Calculated properties

With PBEsol on HSE06 geometries, we obtain for Fe_{Si} in 3C-carborundum (3C polytype, charge 0, spin 2, about C3v symmetry, nucleus: Si with 4 C at 1.88 to 1.89 Å, 3.07 Å from the atom with the most spin, mean of 3 alike) (remark: may be spin-contaminated; the isotropic part lacks core polarization) an isotropic ²⁹Si hyperfine coupling a of -4.97 MHz and an axial ²⁹Si hyperfine coupling b (A∥ = a + 2b) of -0.66 MHz.

With DD-PBE0 on HSE06 geometries, we obtain for Ag_{Si}-H_{i} in diamond cubic elemental silicon (charge 0, spin 1, about C3v symmetry, nucleus: Si with 4 Si at 2.33 to 2.36 Å, 2.33 Å from the atom with the most spin, mean of 6 alike) (remark: not fully relaxed; the isotropic part lacks core polarization) an isotropic ²⁹Si hyperfine coupling a of -1.29 MHz and an axial ²⁹Si hyperfine coupling b (A∥ = a + 2b) of -1.56 MHz.